GeS$_2$ in the amorphous state, reaction S-S + CH3OH → S-OCH3 + H-S of one molecule with one S-S bond, at one 2.05 Å bond picked as typical, with the attacked S bonded to 1 S and 1 Ge, and the leaving S to 1 S and 1 Ge at an angle of 93° to the bond
functional: transition-state theory on r2SCAN+rVV10
remark: not checked against measurements; a learned potential made the glass; the highest of 2 saddles; no tunnelling or back reaction
lg A at 900 °C (prefactor A in s⁻¹, incl. ZPVE contribution): 13.5